Simulation summary

## PuNi3-type ThFe3 (R-3m)
DFT (r2SCAN) results
orbital-resolved DOS at E_F for Th 6d (eV⁻¹ per Th atom): 0.60
orbital-resolved DOS at E_F for Th 5f (eV⁻¹ per Th atom): 0.28
orbital-resolved DOS at E_F for Fe 3d (eV⁻¹ per Fe atom): 0.71

## CuNiZn2 (No. 123)
DFT (r2SCAN) results
orbital-resolved DOS at E_F for Ni 3d (eV⁻¹ per Ni atom): 0.69
orbital-resolved DOS at E_F for Cu 3d (eV⁻¹ per Cu atom): 0.085
orbital-resolved DOS at E_F for Zn 3d (eV⁻¹ per Zn atom): 0.009

## Mn3O6Re (No. 1)
r2SCAN+U results
orbital-resolved DOS at E_F for Mn 3d (eV⁻¹ per Mn atom): 0.016
orbital-resolved DOS at E_F for Re 5d (eV⁻¹ per Re atom): 0.28
orbital-resolved DOS at E_F for O 2p (eV⁻¹ per O atom): 0.033

## La2CuAu3Al4 (P-4m2)
DFT (r2SCAN) results
orbital-resolved DOS at E_F for La 5d (eV⁻¹ per La atom): 1.07
orbital-resolved DOS at E_F for La 4f (eV⁻¹ per La atom): 0.093
orbital-resolved DOS at E_F for Cu 3d (eV⁻¹ per Cu atom): 0.14
orbital-resolved DOS at E_F for Au 5d (eV⁻¹ per Au atom): 0.11
orbital-resolved DOS at E_F for Al 3p (eV⁻¹ per Al atom): 0.53

## Au3Ge (No. 25)
DFT (r2SCAN) results
orbital-resolved DOS at E_F for Au 5d (eV⁻¹ per Au atom): 0.10
orbital-resolved DOS at E_F for Ge 4s (eV⁻¹ per Ge atom): 0.081
orbital-resolved DOS at E_F for Ge 4p (eV⁻¹ per Ge atom): 0.47

## Co3Fe (No. 74)
DFT (r2SCAN) results
orbital-resolved DOS at E_F for Fe 3d (eV⁻¹ per Fe atom): 0.31
orbital-resolved DOS at E_F for Co 3d (eV⁻¹ per Co atom): 0.65

## Hf2Te3 (No. 148)
r2SCAN+rVV10 results
orbital-resolved DOS at E_F for Hf 5d (eV⁻¹ per Hf atom): 0.76
orbital-resolved DOS at E_F for Te 5s (eV⁻¹ per Te atom): 0.005
orbital-resolved DOS at E_F for Te 5p (eV⁻¹ per Te atom): 0.071

## Ba3RhPt6B2 (R-3m)
DFT (r2SCAN) results
orbital-resolved DOS at E_F for Ba 5d (eV⁻¹ per Ba atom): 0.23
orbital-resolved DOS at E_F for Rh 4d (eV⁻¹ per Rh atom): 0.75
orbital-resolved DOS at E_F for Pt 5d (eV⁻¹ per Pt atom): 0.23
orbital-resolved DOS at E_F for B 2p (eV⁻¹ per B atom): 0.28